DFT results

1. low-density non-crystalline InGaZnO4 (mass density 5.53 g/cm³), Zn atom (neighbours O at 1.88 and 1.98 Å; H at 1.60 Å; nearest metal In at 2.74 Å; 1.6 Å from the defect) at an O vacancy holding one H (charge 0; as H on metal; the missing O was bonded to 2 In, 1 Ga and 1 Zn; nearest metals Zn at 1.6 Å, In at 2.1 Å, In at 2.7 Å, Ga at 3.2 Å and Zn at 3.5 Å): LAK on r²SCAN geometries (remark: a learned potential made the glass; this form is never the stable one in HSE06) s-like net spin within the atom's PAW radius -0.016 electrons, spin-up minus spin-down p occupancy of the atom's PAW sphere 0.016 electrons, d component of the site-projected spin magnetisation (PAW sphere) 0.049 electrons
2. ML GeSe (structure type: SnS), at +1% biaxial strain, relaxed from a polar start: HSE06 on r²SCAN+rVV10 geometries (remark: not checked against measurements) calculated energy band gap 2.05 eV
3. clean rhodium (111) surface, reaction aniline → C6H6N* + H* (by C-H scission), 0.99 nm² cell, gas at 10 Pa: transition-state theory on optB88-vdW//r²SCAN+rVV10 (remark: r2SCAN+rVV10 missed its lab check on sticking probabilities; its electronic state is in doubt; r2SCAN+rVV10's magnetism here may be an artefact; with estimated vibrations) log10 of the forward rate constant from the adsorbed state (s⁻¹) at 250 °C 2.6
4. amorphous SiOCN with 11% H (modelled as Si40O40N18C10H14), one He atom, at one cell's lowest site, centred 2.85 Å from the nearest atom of the undisturbed glass, closest contact He to H 2.84 Å: PBE0-D3(BJ) on r²SCAN+rVV10 geometries (remark: not checked against measurements; the glass is a bond-switching model) solution energy E_sol (gas-phase reference, negative = bound) -0.05 eV
5. N-segregated Rh(111)/TiN(001) coincidence interface, one solute atom per 1.00 nm², matched at 16:11 surface cells, rotated by 4.3°, TiN strained by 2.4% and -0.8%: PBEsol (remark: the same calculation in r2SCAN missed its lab check; an idealized interface, with no sites tried inside the TiN) solute-induced change in the work of separation per solute atom in the Rice-Wang model, solute on the Rh side after fracture (negative = embrittling) -1.38 eV
6. electron-impact cracking of IrF2Cl2 gas to IrFCl2⁺ + F + 2e⁻: B2GP-PLYP-D3(BJ)//ωB97X-D3(BJ) (remark: not checked against measurements; a ground state's spin is unsure) 0 K thermochemical threshold energy 12.98 eV
7. free-standing (011) slab of monoclinic (P21/c) Hf0.5Zr0.5O2 with 8 cation layers, Hf and Zr in alternate planes, with 5 H2O taken up on each face per 38 Å² cell: one-shot HSE06 on r²SCAN+rVV10 orbitals and geometries (remark: not checked against measurements; some molecules are loosely bound and turn easily; sensitive to the arrangement of H; the k-mesh can miss a band edge) ionisation potential averaged over the two faces 6.61 eV, electron affinity E_vac − EC (avg. of both sides) 0.99 eV, calculated energy band gap (counting any surface states) 5.60 eV
8. a-InGaZnO (In:Ga:Zn = 3:1:1), In atom (bonded to 6 O; 3.97 Å from the defect) at interstitial H (charge +1; as a hydroxyl; nearest metals In at 2.5 Å, Zn at 2.6 Å, In at 2.8 Å, In at 2.8 Å and Zn at 2.8 Å): r2SCAN (remark: such values missed their lab check, which had only other elements; a learned potential made the glass; includes a lasting rearrangement of the glass) C_Q(¹¹⁵In) -174 MHz, EFG asymmetry parameter η 0.80
9. monoclinic hafnia, Zr_i defect, in the lowest form on its migration path: HSE06 (remark: a rival form or path lies close; not checked against measurements) relaxation volume ΔV_rel of the +2 charge state, Fermi energy at the valence band edge 11.5 Å^3, V_rel (q = +2, EF = CBM) 11.7 Å^3
10. an interstitial H2 molecule in amorphous Ga2O3, mean over sites beside voids, Fermi level at the conduction band minimum, against H2 gas: DD-PBE0 (remark: a learned potential made the glass; not checked against measurements) E_f(intact H2, q = 0) 0.20 eV
11. SiO2 (amorphous, dried, strained exposed Si, 1.4 free OH/nm²), reaction GeH4 → GeH3* + H* (opening one of the surface's Si-O bonds), 1.45 nm² cell: HSE06-D3(BJ)//r²SCAN+rVV10 (remark: r2SCAN+rVV10 missed its lab check on barriers; one patch of a glass that a learned potential made; the slab has a lower form) ΔE‡ (from the adsorbed state) 0.61 eV, saddle-point energy relative to the isolated reactants 0.20 eV
12. gaseous AlMe2(OMe), name: methoxodimethylaluminium: CCSD(T)//ωB97X-D3(BJ) (remark: not checked against measurements; the ion is at best metastable) adiabatic electron affinity (AEA) -0.06 eV, first VDE of the corresponding monoanion 0.71 eV